{"formula": "Ca3CoRhO6 (calcium cobalt rhodium oxide)", "sg": "R-3c", "case": "(11-20) surface, 2 Ca termination above 2 O", "xc": "r2SCAN", "outward relaxation of surface Ca atoms relative to the slab center [angstrom]": -0.28}
{"formula": "Ag2Al2SeS3(110) surface", "sg": "C2", "case": "Ag termination above S, from the bulk band edges", "xc": "HSE06", "VBM depth below vacuum [eV]": 6.53}